r2SCAN meta-GGA run on LaNiIn [P-62m] finished: highest mode slope = 5.0 cm-1/GPa, highest mode Gruneisen parameter = 2.12, least Gruneisen parameter of modes from 50 cm-1 = 1.3, bulk modulus = 76 GPa
r2SCAN meta-GGA run on ScRhSi [Pnma] finished: highest mode slope = 4.0 cm-1/GPa, highest mode Gruneisen parameter = 1.63, least Gruneisen parameter of modes from 50 cm-1 = 1.1, bulk modulus = 158 GPa